First-principles data

Task: estimate the r2SCAN+rVV10 result for H2 adsorbed on amorphous Ta2O5 (4.7 OH/nm²) after dissociative adsorption of MoCl5 to MoCl4* and Cl* (one surface O transferred to Mo in the relaxed product) (1.27 nm² of surface per supercell) (remark: one patch of a glass that a learned potential made; the precursor's own reaction is doubtful; the reference surface relaxed to a lower form; the slab has a lower form).
Answer: nearest-neighbour distance from the molecule's H to surface Cl 3.12 Å and sum of the Bader net atomic charges over the adsorbed molecule 0.00 e